a near-interface Si dangling bond backed by three N, Si3N4 on the polar faces of GaN (1.0 Å into the amorphous Si3N4 from interface 2, the N face, (000-1), of GaN against Si3N4, total charge 0, reaction: Si-H + H′2 → Si-H′ + HH′) was studied in DFT (r2SCAN) (remark: one path at one site in one model; not checked against measurements), where its Ea (forward) equals 1.76 eV, its back-reaction barrier, Eb,rev equals 2.47 eV and its EFS − EIS equals -0.71 eV.
Within LC-ωPBE, an In dangling bond (backed by two P and one O) near the interface of HfO2 on In-terminated InP(001) (0.9 Å into the InP from interface 2, the lower cation-terminated (001) face of InP against HfO2, total charge 0, reaction: In• + H2 → In-H + H) (remark: one path at one site in one model; the dangling bond's spin starts on another atom; the released atom ends up bonded, not free; not checked against measurements) is found to have an Ea (forward) of 1.96 eV, a back-reaction barrier, Eb,rev of 1.11 eV and an EFS − EIS of 0.85 eV.
Within DFT (r2SCAN), a trivalent silicon defect bonded to three oxygen atoms near the SiO2/Si(001) interface in model 2 (2.6 Å into the amorphous SiO2 from interface 1, total charge 0, reaction: Si-H + NH3 → Si-NH2 + H2) (remark: one path at one site in one model; not checked against measurements) is found to have an Ea (forward) of 2.17 eV, a back-reaction barrier, Eb,rev of 2.36 eV and an EFS − EIS of -0.19 eV.
Within HISS, a Si dangling bond (backed by two C and one N) near the interface of nitrided SiO2 on 4H-SiC(11-20) (0.6 Å into the 4H-SiC from interface 2, total charge 0, reaction: Si-H + HF → Si-F + H2) (remark: one path at one site in one model; not checked against measurements) is found to have an Ea (forward) of 1.52 eV, a back-reaction barrier, Eb,rev of 2.17 eV and an EFS − EIS of -0.64 eV.
a silicon dangling bond with three silicon back bonds near the interface of HfO2 on SiO2/Si(001) (0.6 Å into the Si from interface 4, the lower (001) face of Si against SiO2, total charge 0, reaction: Si-F + H2O → Si-OH + HF) was studied in hybrid DFT (HSE06) (remark: one path at one site in one model; not checked against measurements), where its Ea (forward) equals 1.33 eV, its back-reaction barrier, Eb,rev equals 1.00 eV and its EFS − EIS equals 0.33 eV.
Within RPBE, AsGaIn≡As• near Al2O3 on As-terminated In0.5Ga0.5As(001) (1.4 Å into the In0.5Ga0.5As from interface 2, the lower As-terminated (001) face of In0.5Ga0.5As against Al2O3, total charge 0, reaction: As• + NH3 → As-NH2 + H) (remark: one path at one site in one model; the bonds that change differ from those named; the released atom ends up bonded, not free; not checked against measurements) is found to have an Ea (forward) of 0.88 eV.
Within HISS, regular O atom near the a-SiO2/a-InGaZnO4 interface (3.3 Å into the amorphous InGaZnO4 from interface 1, total charge +1, reaction: O-H → H on another O, sought towards the channel's middle) (remark: one path at one site in one model; may include a change elsewhere in the stack; not checked against measurements) is found to have an Ea (forward) of 0.28 eV.
Within hybrid DFT (HSE06), O-vacancy defect near the interface of an amorphous Al2O3 film on amorphous InGaZnO4 (0.6 Å into the amorphous Al2O3 from interface 1, total charge +1, reaction: H in the O vacancy → the vacancy + H on a nearby anion) (remark: one path at one site in one model; may include a change elsewhere in the stack; not checked against measurements) is found to have an Ea (forward) of 1.56 eV.
Within hybrid DFT (HSE06), O-vacancy defect near the interface of an amorphous Al2O3 film on amorphous InGa3Zn2O8 (2.6 Å into the amorphous InGa3Zn2O8 from interface 1, total charge +2, reaction: H in the O vacancy + H on a nearby anion → the vacancy + H2) (remark: one path at one site in one model; may include a change elsewhere in the stack; not checked against measurements) is found to have an Ea (forward) of 0.85 eV, a back-reaction barrier, Eb,rev of 0.15 eV and an EFS − EIS of 0.69 eV.
a threefold-coordinated Si atom bonded to two O and one Si near the interface of SiO2 on Si0.75Ge0.25(110) strained to the in-plane lattice constant of Si (1.4 Å into the amorphous SiO2 from interface 1, total charge 0, reaction: Si-H + H′2 → Si-H′ + HH′) was studied in hybrid DFT (HSE06) (remark: one path at one site in one model; this method missed its lab check), where its Ea (forward) equals 1.98 eV, its back-reaction barrier, Eb,rev equals 2.41 eV and its EFS − EIS equals -0.43 eV.
A Si dangling bond (backed by three Si, a model of the Pb1 centre) near the interface of Si4O5N2 on (001) silicon (1.0 Å into the Si from interface 2, total charge 0, reaction: Si-H + H′2 → Si-H′ + HH′) was studied in RPBE (remark: one path at one site in one model; an end point may not be fully relaxed; the same calculation in HSE06 missed its lab check), where its Ea (forward) equals 3.03 eV, its back-reaction barrier, Eb,rev equals 3.04 eV and its EFS − EIS equals 0.00 eV.
a near-interface O vacancy in HfO2/SiO2/strained Si0.75Ge0.25(001) (in-plane lattice constant of Si) (2.6 Å into the amorphous SiO2 from interface 1, the upper (001) face of Si0.75Ge0.25 against SiO2, total charge 0, reaction: among the atoms of Si-Si + H2, a step that breaks H-H and forms Hf-O, Si-H and Si-H) was studied in HISS (remark: one path at one site in one model; a more direct path may be much lower; the reactants have a lower arrangement; not checked against measurements), where its Ea (forward) equals 1.61 eV.
Within HISS, a regular O atom near the interface of amorphous Al2O3 on amorphous In3GaZn2O8 (0.6 Å into the amorphous In3GaZn2O8 from interface 2, total charge +1, reaction: O-H → H on another O, sought towards the channel's middle) (remark: one path at one site in one model; not checked against measurements) is found to have an Ea (forward) of 0.34 eV, a back-reaction barrier, Eb,rev of 0.73 eV and an EFS − EIS of -0.40 eV.
an Ga3≡N• dangling bond near the SiO2/polar GaN interfaces (0.8 Å into the GaN from interface 2, the N face, (000-1), of GaN against SiO2, total charge 0, reaction: N• + H2 → N-H + H) was studied in DFT (r2SCAN) (remark: one path at one site in one model; a higher saddle may be missing; not checked against measurements), where its Ea (forward) equals 0.62 eV and its back-reaction barrier, Eb,rev equals 0.94 eV.